- Co₂VTi [Pmm2], +2.4% (001) biaxial strain: PBE cell parameter a 2.768 angstrom, b-axis lattice constant 4.252 angstrom, unit-cell edge length c 4.309 angstrom, theoretical density 7.093 g/cm3, mean NN distance 2.485 angstrom, shortest Ti–X distance (X in the first shell) 2.481 angstrom